Calculated properties

formula	space group	functional	average volume per atom [Å3/atom]
KRbNiO2	Cmcm	PBE	22